r²SCAN predicts that rhombohedral Zr$_2$RuSb$_2$ (R3m) has a crystal density of 7.53 g/cc and an atomization energy per atom of 5.27 eV/atom. r²SCAN predicts that PrScS3 (Pnma) (remark: 4f moments left out) has a total magnetic moment per atom of 0.00 μB/atom. r²SCAN gives Zr4W3Re5 (Pm) a volume per atom of 17.8 Å3/atom. r²SCAN predicts that monoclinic GaPaSe$_4$ (C2/m) has a volume per atom of 30.6 Å3/atom.